Simulation summary

| crystal | system | method | remark | result |
|---|---|---|---|---|
| a free-standing (100) film of 4 cation layers cut from polar orthorhombic (Pca21) HfO2 | polar axis c, with 2 H2O taken up on each face per 25 Å² cell | one-shot HSE06 on r2SCAN+rVV10 orbitals and geometries | this method missed its lab check; sensitive to the arrangement of H; the k-mesh can miss a band edge | depth of the bulk valence band maximum below the average of the two surface vacuum levels 6.62 eV |
| substrate-free Hf0.5Zr0.5O2 film with a thickness of 8 cation layers, cut parallel to the (110) plane of the polar Pca21 crystal | polar axis c, Hf and Zr in alternate planes, with 3 HCl taken up on each face per 37 Å² cell | r2SCAN+rVV10 | not checked against measurements; sensitive to the arrangement of H; the k-mesh can miss a band edge | ionisation energy (mean of both faces) 8.20 eV; electron affinity χ (two-surface average) 4.09 eV; theoretical energy gap (counting any surface states) 4.10 eV |